Calculated properties

Calculations on an added Co atom in a-Hf2Si2O5N2 (charge 0, mean over cells) with DFT (r2SCAN) (remark: a learned potential made the glass) yield a Bader charge on the cobalt (Co) atom before migration of 0.25 e, a N↑ − N↓ in the initial state of migration of 1 μ_B, a nearest-neighbor distance of Co in the initial state of migration of 1.93 angstrom and a network deformation energy of the glass in the initial configuration of the diffusion hop of 1.92 eV.